Calculated properties

WCp2H2 adsorbed on α-cristobalite SiO2(101) with 4.9 single silanols per nm², coverage 0.61 × 10¹⁴ cm⁻², molecular state by HSE06-D3//r2SCAN+rVV10 (remark: the same calculation in r2SCAN+rVV10 missed its lab check) => adsorption energy (negative if bound) -1.20 eV
w-GaN:Sc with Sc at 33.3% of cation sites, stress-free, Ga₃₂Sc₁₆N₄₈ SQS supercell, one configuration, monodomain by DFT-LDA (remark: the same calculation in r2SCAN+rVV10 missed its lab check) => piezoelectric coefficient d33 14.1 pm/V, piezoelectric coefficient d31 -5.6 pm/V, piezoelectric coefficient d15 -3.6 pm/V, d33,f (clamped film, along c) 7.87 pm/V
oxygen vacancy in amorphous In–Ga–Zn–O (In:Ga:Zn = 1:3:2), site-averaged by HSE06 + transition-state theory with r2SCAN prefactors (remark: a learned potential made the glass; not checked against measurements) => log10 of the vacancy hop rate (s⁻¹), lowest-barrier hop, charge state +2, 100 °C 4.4, log10 of the vacancy hop rate (s⁻¹), lowest-barrier hop, charge state +2, 250 °C 6.9, log10 of the vacancy hop rate (s⁻¹), lowest-barrier hop, charge state +2, 400 °C 8.2
amorphous HfO2 with 6.7 OH per nm², reaction O-H* + HfCl4 → O-HfCl3* + HCl at a full inhibitor layer of hexanethiol (bound by HexSH + OH* → C6H13S* + H2O; 4.2 per nm²), 1.19 nm² cell by r2SCAN+rVV10 (remark: not checked against measurements; from a constrained structure, not a true saddle; one patch of a glass that a learned potential made; the true top may be higher) => TS energy relative to separated reactants 0.36 eV, activation barrier from the adsorbed state 1.12 eV, ΔE‡ shift of the TS level by the inhibitor (inhibited − uninhibited, best site on each) 2.01 eV